Simulation summary

AgAu5Cu10 (Immm) by PBEsol+D3(BJ) (remark: doubtful: it includes the strain energy of another functional's geometry) -> ΔH$_{mix}$ relative to Au$_{3}$Cu$_{5}$ (Cmmm) and Ag$_{3}$Cu$_{5}$ (Cmmm) -25.76 meV atom⁻¹